Simulation summary

When Bi substituting for Se (site 2 of 4) in SiSe2 (P21/c) (1 in 16) is calculated with PBEsol+SOC (remark: doubtful: the moment doesn't fit the electron count, so bands are partly filled on this k-mesh), the net spin moment of the cell is 0.874 μB, the largest spin moment on one atom is 0.296 μB and the largest orbital moment on one atom, in size is 0.016 μB. When Cu_{Ni} in LiZrNiIn (#216) (on 1 of 8 sublattice sites) is calculated with HISS (remark: doubtful), the net spin moment of the cell is 0.500 μB and the largest spin moment on one atom is 0.066 μB. We ran OFR2 on Fe_{Zn} (site 1 of 2) in Cd2Zn3Se5 (#8) (on 1 of 9 sublattice sites) and found that its net spin moment of the cell is 4 μB and its largest spin moment on one atom is 3.337 μB. When Bi substituting for S (site 1 of 3) in Cu2CdSiS4 (Pmn21) (1 in 16) is calculated with r2SCAN+D4, the net spin moment of the cell is 1 μB and the largest spin moment on one atom is 0.191 μB.